Calculated properties

[a collision-limit estimate on ωB97M(2)//PBE0-D3(BJ)] gas-phase reaction Sn(SiCl3)Cl3 → SnCl3 + SiCl3 (remark: not checked against measurements): common logarithm of an upper bound on the high-pressure-limit rate constant in s⁻¹ at 200 °C = -9.2, common logarithm of an upper bound on the high-pressure-limit rate constant in s⁻¹ at 300 °C = -4.2, common logarithm of an upper bound on the high-pressure-limit rate constant in s⁻¹ at 400 °C = -0.6
[a collision-limit estimate on r2SCAN-D4//PBE0-D3(BJ)] gas-phase reaction Rh(hfac)(cod) → Rh(cod) + hfac, cod: 1,5-cyclooctadiene, hfac: hexafluoroacetylacetonato (remark: not checked against measurements): common logarithm of an upper bound on the high-pressure-limit rate constant in s⁻¹ at 200 °C = -29.9, common logarithm of an upper bound on the high-pressure-limit rate constant in s⁻¹ at 300 °C = -20.8, common logarithm of an upper bound on the high-pressure-limit rate constant in s⁻¹ at 400 °C = -14.4
[a collision-limit estimate on r2SCAN-D4//PBE0-D3(BJ)] gas-phase reaction Cu(nacnac)(N2) → Cu(nacnac) + N2, nacnac: N,N'-dimethyl-2,4-pentanediiminato (remark: not checked against measurements): common logarithm of an upper bound on the high-pressure-limit rate constant in s⁻¹ at 200 °C = 7.0, common logarithm of an upper bound on the high-pressure-limit rate constant in s⁻¹ at 300 °C = 8.8, common logarithm of an upper bound on the high-pressure-limit rate constant in s⁻¹ at 400 °C = 10.0
[a collision-limit estimate on CCSD(T)//PBE0-D3(BJ)] the gas-phase reaction ZnMe(iBu) → ZnMe + iBu (remark: not checked against measurements): common logarithm of an upper bound on the high-pressure-limit rate constant in s⁻¹ at 200 °C = -15.3, common logarithm of an upper bound on the high-pressure-limit rate constant in s⁻¹ at 300 °C = -9.3, common logarithm of an upper bound on the high-pressure-limit rate constant in s⁻¹ at 400 °C = -5.1